Simulation summary

* BaPb2Sr7Te10 (Amm2, no. 38): HSE06 hybrid DFT ΔE_mix vs. I4/mmm Sr4PbTe5 and I4/mmm Ba4PbTe5 5.444 meV atom⁻¹